Computed values

## θ-Al2Cu, Na_{Al} center, 3.12% Na substitution
MS-PBEl results
remark: doubtful
density of states within about 0.4 eV of the Fermi level: 0.353 states/eV per atom

## Al4GaRhSc (#123), Zn_{Al} center, site fraction 1/16
DFT-PBEsol results
density of states within about 0.4 eV of the Fermi level: 0.291 states/eV per atom

## Br5Cs2SW (#107), N_{S} center, site fraction 1/4
DFT-PBEsol results
remark: doubtful: the average over energy may be far from the value at the Fermi level itself, and can even change the other way
density of states within about 0.4 eV of the Fermi level: 0.377 states/eV per atom

## lanthanum zinc titanate (#14), (010) face, slab thickness = 11.2 Å
MACE-MPA-0 (machine-learned potential) results
surface energy: 0.88 J/m2

## cobalt distannide, (100)-oriented slab, around 13 Å in thickness
mBEEF results
density of states within about 0.2 eV of the Fermi level: 0.615 states/eV per atom

## ordered Mg0.125Zn0.875S0.5Se0.5 (#156)
DFT-PBEsol results
bulk modulus: 68 GPa

## F6LiRbRu (#149)
DFT-PBEsol results
formation energy: -2.31 eV/atom

## CaVGe3 (P63/mmc)
PET-OMAD-S (machine-learned potential) results
bulk modulus: 94 GPa

## FeGeRuTi (#216), Tl_{Ge} center, site fraction 1/8
DFT (r2SCAN) results
substitution energy: 2.90 eV

## RbLiCrO4 (P31c), H substituting for O (5-fold site), 1 in 24
DFT-PBEsol results
net spin moment of the cell: 1 μB
largest spin moment on one atom: 0.632 μB

## aluminium nitride (#216), Hf_{Al} center, 3.7% Hf substitution
DFT (r2SCAN) results
computed widest gap near the Fermi level: 3.750 eV
computed gap between filled and empty levels: 0.000 eV
lab value: undoped AlN (zinc blende, F-43m): band gap 5.34 eV (indirect)

## B5Cu3Pt9 (#189), neutral B_{Pt} center (3-fold site), 34-atom simulation cell
hybrid DFT (HSE06) results
density of states within about 0.4 eV of the Fermi level: 0.232 states/eV per atom

## GePdS (#29), As_{Ge} center, site fraction 1/8
DFT (r2SCAN) results
lattice constant a: 5.920 Å
lattice constant b: 5.972 Å
lattice constant c: 5.891 Å
mean distance from the doped site to its 4 nearest neighbours: 2.430 Å
change in volume per atom: 0.566 %

## Ba3BiO (R-3m), Si substituting for Bi, 1 in 7
DFT (r2SCAN) results
lattice constant a: 7.681 Å
lattice constant c: 9.416 Å
mean distance from the doped site to its 12 nearest neighbours: 3.770 Å
change in volume per atom: -0.724 %

## SnZr8, (110)-oriented slab, t_film ≈ 14 Å, surface ∥ parent {100}_cubic, outermost Zr → Ti
DFT-PBEsol results
mean distance to the nearest neighbour: 2.941 Å
height between the outermost atoms: 10.66 Å
distance from a replaced site to the nearest atom of the rest of the film: 2.847 Å

## Al3MnSc3Si2 (#157), neutral Si_{Al} center, 27-atom simulation cell
HISS results
remark: not the ground state
density of states within about 0.4 eV of the Fermi level: 0.370 states/eV per atom
spin polarisation near the Fermi level: -12.61 %
net spin moment of the cell: 9.015 μB
largest spin moment on one atom: 3.615 μB